{"compound": "chalcopyrite CuBSe2", "space_group": "I-42d", "system": "Te substituting for Cu, 1 in 10", "method": "SevenNet-0+D3(BJ) (machine-learned potential)", "substitution energy [eV]": 1.81}
{"compound": "As₃In₆P₂Sb", "space_group": "#156", "system": "substitutional N impurity at the P site (N_P) (site 1 of 2), 1 in 6", "method": "r²SCAN-L", "remark": "doubtful: it includes the strain energy of another functional's geometry", "substitution energy [eV]": 1.52}
{"compound": "theta-aluminium oxide", "system": "substitutional Er impurity at the Al site (Er_Al) (4-fold site), 1 in 24", "method": "PET-OMat-S (machine-learned potential)", "substitution energy [eV]": 0.61}
{"compound": "pyrite-type palladium pernitride", "space_group": "#205", "system": "substitutional vanadium impurity at the Pd site, 1 in 16", "method": "PBEsol", "remark": "doubtful", "substitution energy [eV]": -1.17}
{"compound": "Ca2AgSi3", "space_group": "Fmmm", "system": "Sn substituting for Si (site 2 of 2), 1 in 12", "method": "PBEsol", "substitution energy [eV]": 0.49}
{"compound": "C₅MoSi₂Ti₂", "space_group": "#160", "system": "substitutional Sb impurity at the Si site (Sb_Si) (site 2 of 2), 1 in 8", "method": "PBEsol", "substitution energy [eV]": 2.44}
{"compound": "Ge₃HfPt₄Sr₂", "space_group": "#21", "system": "substitutional Ir impurity at the Pt site (Ir_Pt) (site 1 of 3), 1 in 12", "method": "PBEsol", "substitution energy [eV]": 0.30}
{"compound": "Cd₂Cs₃Pb₂Rb", "space_group": "#6", "system": "substitutional In impurity at the Pb site (In_Pb) (site 2 of 2), 1 in 8", "method": "PET-OMat-S (machine-learned potential)", "substitution energy [eV]": 0.46}